1. vacancy-compensated Hf-doped ZnO in the layered hexagonal phase, kept flat, with 4.17% Hf and 4.17% vacancies per cation site, stress-free, one quasi-random Zn44Hf2O48 cell: r2SCAN+rVV10 (remark: not checked against measurements) energy relative to the wurtzite phase 71.1 meV per formula unit
2. rock salt AlN with Be on 8.33% of the cation sites and Si on 8.33% of the cation sites, stress-free, one quasi-random Al40Be4Si4N48 cell: r2SCAN (remark: the same calculation in r2SCAN+rVV10 missed its lab check) energy relative to the wurtzite phase 409.3 meV per formula unit
3. rock salt ZnO with Na on 8.33% of the cation sites and compensating vacancies on 4.17% of the O sites, stress-free, one quasi-random Zn44Na4O46 cell: LDA (remark: the same calculation in r2SCAN+rVV10 missed its lab check) energy relative to the wurtzite phase 117.6 meV per formula unit
4. (Zn, O)-codoped AlN in the layered hexagonal structure (buckling fixed at zero, 4.17% cation and 4.17% anion substitution, respectively), stress-free, one quasi-random Al46Zn2N46O2 cell: HSE06 on r2SCAN+rVV10 geometries (remark: not checked against measurements) energy relative to the wurtzite phase 219.0 meV per formula unit
5. zinc blende AlN with Be on 4.17% of the cation sites and Si on 4.17% of the cation sites, stress-free, one quasi-random Al44Be2Si2N48 cell: LDA (remark: not checked against measurements) energy relative to the wurtzite phase 48.8 meV per formula unit
6. zinc blende AlN with In on 8.33% of the cation sites and La on 8.33% of the cation sites, stress-free, one quasi-random Al40In4La4N48 cell: r2SCAN (remark: not checked against measurements) energy relative to the wurtzite phase 46.6 meV per formula unit
7. halite-structured Al0.75Sc0.25N with a cation-site Hf occupancy of 2.08% and an anion-site C occupancy of 2.08%, stress-free, one quasi-random Al35Sc12HfCN47 cell: r2SCAN (remark: the same calculation in r2SCAN+rVV10 missed its lab check) energy relative to the wurtzite phase 196.8 meV per formula unit
8. rock salt ZnO with S on 4.17% of the anion sites, stress-free, Zn48O46S2 cell: r2SCAN (remark: the same calculation in r2SCAN+rVV10 missed its lab check) energy relative to the wurtzite phase 247.1 meV per formula unit
9. zinc blende GaN with Li on 12.5% of the cation sites and Hf on 25% of the cation sites, stress-free, one quasi-random Ga30Hf12Li6N48 cell: r2SCAN (remark: not checked against measurements) energy relative to the wurtzite phase 99.7 meV per formula unit
10. layered hexagonal (held flat) BeO with Mg on 25% of the cation sites, stress-free, one quasi-random Be36Mg12O48 cell: PBEsol (remark: not checked against measurements) energy relative to the wurtzite phase 233.8 meV per formula unit
11. B3-type GaN with cation-site occupancies of 12.5% Zn and 12.5% Sn, stress-free, one quasi-random Ga36Zn6Sn6N48 cell: HSE06 on r2SCAN+rVV10 geometries (remark: not checked against measurements) energy relative to the wurtzite phase -6.9 meV per formula unit
12. zinc blende ZnO with Na on 4.17% of the cation sites and Y on 4.17% of the cation sites, stress-free, one quasi-random Zn44Na2Y2O48 cell: PBEsol (remark: not checked against measurements) energy relative to the wurtzite phase 28.8 meV per formula unit